Computed values

formula, space group, case, functional, remark, result
Ru at the Ir(111)/α-Al2O3(0001) coincidence interface with Al-terminated α-Al2O3, -, "on the highest-compression Ir site, 1 solute per 0.77 nm², 3:1 surface-cell ratio, 30° in-plane rotation, Al2O3 under -1.1% and -1.1% strain", DFT-r2SCAN, "not checked against measurements; an idealized interface, with no sites tried inside the Al2O3; the cell's two interfaces act on each other across the thin layer", "solute segregation energy, referenced to a substitutional site in bulk Ir (negative values favour segregation) -0.11 eV"
oxygen vacancy near the interface of germanium (001) with HfO2, -, "4.4 Å into the amorphous HfO2 from interface 2, the lower (001) face of Ge against HfO2, at a site bonded to 3 Hf, Fermi level at the VBM of Ge, against O2 molecules", HISS, one site in one model; a lower structure may be missing; not checked against measurements, E_f (q = +2) 2.57 eV
IrO2, P42/mnm, "Ti migration by the vacancy mechanism, on Ir's site, paired with a vacancy of Ir, rich limits set by the pure elements or spontaneous vacancies, ignoring other compounds", PBEsol on r2SCAN geometries, the same calculation in r2SCAN missed its lab check; a lower path may be missing; diffusion in real samples may be far faster, diffusion activation energy at the equilibrium vacancy concentration under Ir-rich conditions 7.57 eV; diffusion activation energy at the equilibrium vacancy concentration under O-rich conditions 4.92 eV
AlH(CH3) adsorbed on the Al-terminated Al3Ta(110) surface pre-covered by 17.9 Ta nm⁻², -, surface cell area 1.4 nm², rev-vdW-DF2, an adsorbed state may be short-lived, Bader charge on the adsorbate (net) -0.54 e; work-function difference between the surface with and without the adsorbate -0.08 eV; highest-frequency harmonic mode of the adsorbate 3015 cm-1
Si(110) with adsorbed H covering the rest of the surface, -, "band of the Ge-Si stretch of SiH2 bonded to Cl and Ge (one mode per cell) at the reacting site after the step SiH2Cl2(g) → SiH2Cl* + Cl* (at two bonded surface atoms (bare Ge and bare Ge)), cell area 1.3 nm²", DFT-PBEsol, "not checked against measurements; the product may have lower forms; less sure, as it couples to atoms that were held", infrared band strength per cell for out-of-plane polarisation 0.0 km/mol
RhCl(PF3)2* + Si* → Rh(PF3)2* + SiCl* over Rh(211) at an Si precoverage of 4.5 per nm², -, surface cell area 1.78 nm², rev-vdW-DF2, -, "stretched Rh-Cl bond length in the TS geometry (bond breaking) 3.61 angstrom; Cl-Si separation at the saddle point for the nascent bond 2.93 angstrom; transition-state imaginary-mode wavenumber with immobile slab atoms, sign dropped 14 cm-1; q_Bader(ads) at the TS -0.01 e; ΔZPE‡ (forward) -0.02 eV"
a-InGaZnO (In:Ga:Zn = 5:1:6), -, "In atom (bonded to 5 O; 2.64 Å from the defect) at interstitial H (charge +1; as a hydroxyl; nearest metals In at 2.6 Å, In at 2.6 Å, Zn at 2.7 Å, Zn at 2.7 Å and In at 3.0 Å)", DFT-r2SCAN, "not checked against measurements; a learned potential made the glass; without the cell's charged background, about 0.2 eV higher per unit of positive charge; with the core hole its sign may differ", initial-state contribution to the In 1s binding energy shift from the average over In atoms in the defect-free film 0.05 eV; initial-state ΔBE(In 1s) vs. the same atom without the defect 0.18 eV
indium phosphide, -, "Be_In–Mg_In pair, charge 0, Cs symmetry, local vibrational mode: the 4th highest of 11 found about its light atoms, mainly a stretch of P-Mg", DFT-r2SCAN, "the defect has a further local mode, which wasn't calculated; further local modes may be missing", harmonic isotopic frequency shift on replacing ²⁴Mg with ²⁶Mg at the defect's Mg site -6.4 cm-1
interstitial H close to the a-Al2O3/(-201)-oriented β-Ga2O3 interface, -, "0.2 Å into the β-Ga2O3 from interface 1, bonded to 1 O at charge +1, bonded to 3 Al at charge -1", DFT-HSE06, one site in one model; a metastable level; this method missed its lab check, "(0/-1) defect level above E_V of β-Ga2O3 2.77 eV; transition level below conduction band of β-Ga2O3 (0/-1) 1.42 eV; E(0/-1) − E_V, with E_V of amorphous Al2O3 2.09 eV; CTL (0/-1) depth below the a-Al2O3 CBM 3.35 eV"
germanium, -, "point defect Ag_Ge, at the measured lattice, charge -2, spin 1/2, about Cs symmetry, nucleus: Ge with 4 Ge at 2.45 to 2.46 Å, 6.09 Å from the atom with the most spin, mean of 2 alike", PBEsol on HSE06 geometries, probably depends on the cell's size; sensitive to the k-mesh; the isotropic part lacks core polarization, isotropic component of the germanium-73 hyperfine tensor -10.9 MHz; anisotropic ⁷³Ge hyperfine coupling constant b (A∥ = a + 2b) -1.67 MHz
B grain-boundary diffusion in fcc Cu along the Σ5 (310)[001] symmetric tilt boundary, -, -, DFT-r2SCAN, this method missed its lab check, "Q along [001] (formation + migration) 1.07 eV; Q along [1-30] (formation + migration) 1.55 eV; change in diffusion activation energy from bulk to boundary (direction of lowest activation energy) 0.11 eV; lowest grain-boundary diffusion activation energy relative to bulk, including the segregation energy -1.54 eV"
baddeleyite (zirconia), -, "Si_Zr–v_O pair, charge state 0, at the O site coordinated by 3 Zr at 2.05–2.16 Å", DFT-r2SCAN, -, O Bader charge averaged over 2 atoms located 2.1 Å from the center of the defect -1.48 e; Bader effective charge of an individual Zr atom at a distance of 2.4 Å from the defect center 2.55 e; Bader effective charge of an individual O atom at a distance of 2.7 Å from the defect center -1.49 e; Bader effective charge of an individual O atom at a distance of 2.8 Å from the defect center -1.29 e; Bader effective charge of an individual O atom at a distance of 2.9 Å from the defect center -1.29 e; O Bader charge averaged over 2 atoms located 3.0 Å from the center of the defect -1.34 e
2H-molybdenum disulfide, P6_3/mmc, "O_S–Ta_Mo pair, 2H polytype, at the measured lattice, charge -1, atom: Ta with 1 O at 2.06 Å and 5 S at 2.44 to 2.45 Å, part of the defect", HSE06 ΔSCF on r2SCAN geometries, "such values missed their lab check, which had only other elements; the frozen core may make Ta's shifts 10 to 20% too large", Ta 4f core-level shift with respect to Ta_Mo in the -1 charge state 0.26 eV
niobium disilicide, P6_222, "bound O–vacancy pair, with the vacancy on the Nb site,, O adjacent to 3 Si, relative to the defect-free crystal and gas-phase O2, pure Nb as reservoir for the removed Nb", PBEsol on rescaled r2SCAN geometries, not checked against measurements, solution energy E_sol excluding zero-point energy 1.88 eV; E_sol incl. r2SCAN ZPE 1.91 eV
a-InGaZnO (In:Ga:Zn = 2:1:3), -, "O atom (bonded to 1 In, 1 Ga and 2 Zn; 3.19 Å from the defect) at an O vacancy holding one H (charge +1; as H on metal; the missing O was bonded to 2 In, 1 Ga and 1 Zn; nearest metals Ga at 1.7 Å, In at 2.2 Å, In at 2.5 Å, Zn at 2.5 Å and Ga at 3.2 Å)", LAK on r2SCAN geometries, such values missed their lab check; a learned potential made the glass, oxygen-17 quadrupolar coupling C_Q 1.66 MHz
ordered ZnSe0.25S0.75, P-43m, "point defect Ru_Zn, alloy with ordered site occupancies", DD-RSH-CAM, -, d_NN(Ru–S) at q = -1 2.42 angstrom; off-center displacement of Ru (charge state -1) 0.07 angstrom